Computed values

r²SCAN+rVV10 run on a free-standing (0001) film of 7 cation layers cut from α (corundum, R-3c) Al2O3, indexed on a 4.8 × 4.8 × 13.0 Å cell, 2×2 cell, bare, doped with 2 N for O and 1 O vacancy per 78 Å² cell, dopants in the second cation layer (remark: not checked against measurements; includes a move of the O vacancy to the surface; the k-mesh can miss a band edge) finished: ionization energy (IE) on the side nearer the dopant atoms = 6.24 eV, far-side ionization potential (IP) = 5.35 eV, electron affinity of the surface near the dopants = 2.34 eV, EEA at the face opposite the dopant side = 1.45 eV, computed band gap Eg (counting any surface states) = 3.90 eV